DFT results

At the r²SCAN+rVV10 level, K2Zn2TeS4 (C2/m) shows a D_calc of 3.32 g/cm3 and a cohesive energy (E_coh) of 3.10 eV atom⁻¹.
According to GGA-PBEsol, K2NbSbO6 (Fm-3m) has a D_calc of 5.13 g/cm3.
At the r²SCAN level, BaIn4P (Cmcm) shows a D_calc of 5.82 g/cm3, a decomposition energy ΔEd (compound minus competing phases) of 165 meV atom⁻¹, a cohesive energy (E_coh) of 2.88 eV atom⁻¹ and an electronic DOS g(EF) of 0.46 per eV per atom.
At the r²SCAN level, LiLaS2 (Fd-3m) shows a D_calc of 3.66 g/cm3, a decomposition energy ΔEd (compound minus competing phases) of 84 meV atom⁻¹ and a cohesive energy (E_coh) of 4.92 eV atom⁻¹.
According to GGA-PBEsol, CdZn (R-3m) has a D_calc of 8.24 g/cm3 and an electronic DOS g(EF) of 0.31 per eV per atom.
At the r²SCAN level, RbLaO2 (R-3m) shows a D_calc of 5.34 g/cm3 and a decomposition energy ΔEd (compound minus competing phases) of -105 meV atom⁻¹.
According to r²SCAN, ThPtGe (F-43m) has a D_calc of 11.43 g/cm3, a decomposition energy ΔEd (compound minus competing phases) of 110 meV atom⁻¹ and a cohesive energy (E_coh) of 6.25 eV atom⁻¹.
At the GGA-PBEsol level, BaIn3Al (I4mm) shows a D_calc of 6.17 g/cm3 and an electronic DOS g(EF) of 0.22 per eV per atom.